Simulation summary

AcCN2F [P21/m], (010) surface, 6.2 Å film / HISS / calculated band gap: 4.8 eV
orthorhombic BaIr2In5 (010) surface [Immm], 11.8 Å thin film / r2SCAN / calculated band gap: 0.0 eV
orthorhombic Y3AuZn2AlGa2 [Amm2] / PBEsol / calculated band gap: 0.0 eV
orthorhombic Na2MnBr2Cl2 [Pmm2] / LDA / calculated band gap: 1.6 eV